formula	system	theory	remark	electric quadrupole interaction constant C_Q(⁶⁷Zn) [MHz]
amorphous Ga-Zn oxide (Ga:Zn = 1:5)	Zn atom (bonded to 4 O; 2.42 Å from the defect) at interstitial H (charge -1; as a hydroxyl; nearest metals Zn at 2.4 Å, Zn at 2.4 Å, Zn at 2.5 Å, Ga at 2.6 Å and Zn at 2.8 Å)	LAK on r²SCAN geometries	such values missed their lab check; a learned potential made the glass; metals trap two of the electrons, and in HSE06 such forms are almost never as stable as charge +1	19.4